Computed values

Be$_{3}$Co$_{4}$B (space group P4/mmm) by DFT-PBEsol → shear modulus 140 GPa, Young's modulus 351 GPa